DFT results

Compound, Symmetry, Method, Volume per atom [Å³ per atom]
triclinic Cs8MnAu8I15Br8, "P1, No. 1", r²SCAN+rVV10, 38.4